DFT results

Q: What does r2SCAN give for PdAu₃Sn₆ (P2₁/c, monoclinic)?
A: The bulk modulus B is 66 GPa.

Q: What does PET-MAD-S 1.6 (machine-learned potential) give for CaSnSe₂ (P4/mmm, tetragonal)?
A: The Hill shear modulus is 29.28 GPa, the Young's modulus (Voigt–Reuss–Hill average) is 74.00 GPa, the ΔE_mix vs. Fm3̄m SnSe and Fm3̄m CaSe is 11.14 meV per atom, the Poisson's ratio from the Hill-averaged bulk and shear moduli is 0.264, the aggregate compressional wave velocity V_P is 4.316 km s⁻¹ and the transverse elastic wave velocity in the polycrystal is 2.445 km s⁻¹.

Q: What does r2SCAN+D3(BJ)-ATM give for the (110) surface plane of MgSc₃Ru₂ (P4/mmm, tetragonal) (4.5 Å film) (remark: doubtful)?
A: The density of states N(E) averaged over approximately E_F ± 0.2 eV is 0.717 states/eV per atom.

Task: estimate the SOGGA result for Mo on the Sn site (Mo_Sn) in IrSn (P3̄m1, trigonal) (1 in 18) (remark: doubtful: it includes the strain energy of another functional's geometry).
Answer: energy of substitution 1.5 eV

Task: estimate the HSEsol+SOC result for the (100) surface plane of AuAsO₄ (I4̄, tetragonal) (6.0 Å film).
Answer: EA 5.5 eV

Task: estimate the r2SCAN result for SrNi₂Ge (R3̄m, rhombohedral).
Answer: average volume per atom 19 Å3/atom

Q: What does r2SCAN give for MgCoCuO₄ (Imma, orthorhombic)?
A: The calculated electronic gap between occupied and empty levels is 0.000 eV.

Task: estimate the PBEsol result for a neutral S vacancy (V_S) (6-fold site) in BaLaAgS₃ (P2₁/m, monoclinic) (24-atom cell).
Answer: calculated maximum bandgap in the neighbourhood of the Fermi energy 0.739 eV and calculated electronic gap between occupied and empty levels 0.739 eV

Task: estimate the BEEF-vdW result for the (112̄0) surface plane of RbLiPdF₆ (P312, trigonal) (7.9 Å film).
Answer: ionization energy 7.6 eV

Q: What does r2SCAN give for a neutral S vacancy (V_S) (next to 1 Ag and 3 Cr) in Ag₂Cr₃TaS₈ (R3̄m, rhombohedral) (28-atom cell, from the pure elements)?
A: The defect formation energy is 2.6 eV.

Task: estimate the PET-OMat-S (machine-learned potential) result for InGa₂N₂As (Imm2, orthorhombic).
Answer: bulk modulus B 100 GPa

Q: What does HSE06 give for SiN2 (Pa-3)?
A: The calculated maximum bandgap in the neighbourhood of the Fermi energy is 6.768 eV and the calculated electronic gap between occupied and empty levels is 6.768 eV.